Computed values

crystal	symmetry	theory	formation energy [eV per atom]
Au2In2SSe3	C2	LDA	-0.29
CdZnSeS	#24	MACE-MPA-0 (machine-learned potential)	-0.69